Task: estimate the r2SCAN+rVV10 result for Si-doped tetragonal HfO2 (P42/nmc) with 6.25% of the cation sites substituted (clamped to the polar phase's (111) plane at +2% biaxial strain, in its own lowest orientation, one quasi-random Hf30Si2O64 cell) (remark: the tetragonal cell is distorted, and is tetragonal only on average).
Answer: mass density ρ 10.023 g/cm³ and effective infrared-active mode frequency 262 cm^-1

Task: estimate the B2GP-PLYP-D3(BJ)//ωB97X-D3(BJ) result for electron-impact cracking of CF3CF=CHF gas to F⁺ + CF3CFCH + 2e⁻ (parent molecule: (Z)-1,2,3,3,3-pentafluoropropene) (remark: this method's mean absolute error is over its lab check's limit).
Answer: thermodynamic energy threshold E_thr at 0 K 22.54 eV

Task: estimate the r2SCAN+rVV10 result for Co lattice-matched in-plane to an Ta(110) substrate (remark: this method missed its lab check on wetting).
Answer: binding energy per atom of the first monolayer relative to free atoms (positive = bound) 4.86 eV and subsurface burial energy of the first monolayer, per atom (negative if burial is favored) 0.37 eV

Task: estimate the LAK on r2SCAN geometries result for a Zn atom (bonded to 4 O; 3.68 Å from the defect) at interstitial H (charge -1; as H on metal; nearest metals Zn at 1.7 Å, Zn at 1.7 Å, In at 2.8 Å, Ga at 3.0 Å and Zn at 3.4 Å) in amorphous In-Ga-Zn-O (In:Ga:Zn = 1:1:4) (remark: such values missed their lab check; a learned potential made the glass; usually not the lowest form at this charge).
Answer: zinc-67 quadrupolar coupling C_Q -16.8 MHz

Task: estimate the LDA result for wurtzite GaN with Y on 16.7% of the cation sites ((0001) film at +1% biaxial strain, one quasi-random Ga40Y8N48 cell, uniform polarization reversal through the layered hexagonal structure) (remark: the same calculation in r2SCAN+rVV10 missed its lab check; real films switch at far lower fields).
Answer: ideal coercive field from the steepest point of the switching energy profile, forward 33.6 MV/cm and theoretical intrinsic coercivity from the steepest slope of the polarization-reversal path, backward 33.8 MV/cm

Q: What does PBEsol on HSE06 geometries give for C incorporated on the Si sublattice neighboring a vacant O site in quartz (silicon dioxide) (space group P3_221, No. 154) (charge +1, spin 1/2, about C1 symmetry) (remark: this charge is never the stable one)?
A: The total spin-up minus spin-down population of the C atoms is 0.02 electrons, the total spin-up minus spin-down population of the O atoms is 0.28 electrons and the total spin-up minus spin-down population of the Si atoms is 0.69 electrons.

Task: estimate the r2SCAN+rVV10 result for the band of the bend of OH bonded to two Hf (the highest in wavenumber of 3 such; 3 modes per cell) at the reacting site before the step O-H* + HfCl4 → O-HfCl3* + HCl on OH-terminated monoclinic HfO2(001) (7.6 bridging OH nm⁻²) (1.1 nm² cell) (remark: such values missed their lab check in r2SCAN+rVV10).
Answer: harmonic vibrational frequency (intensity-weighted average) 1107 cm^-1 and vibrational wavenumber in the harmonic approximation with hydrogen exchanged for deuterium 802 cm^-1

Task: estimate the r2SCAN ΔSCF on r2SCAN+rVV10 geometries result for a surface O atom (bonded to 3 Zn, and to Hf of the adsorbate; level with the adsorbate-free surface's top heavy atom; one of 2 alike) beside the adsorbed product of the step HfCl4 → HfCl3* + Cl* on unfunctionalized (10-10) face of ZnO in the wurtzite structure (coverage 0.75 per nm²) (remark: its lab check passed, but had no case like this; the product may have lower forms).
Answer: O 1s BE (vs. E_vac of the adsorbate-free surface, one-point calibration to experiment) 536.03 eV, ΔBE(O 1s) vs. the substrate peak 0.56 eV, initial-state term of ΔEB(O 1s) relative to the substrate line 0.51 eV and ΔBE_final(O 1s) vs. substrate peak 0.05 eV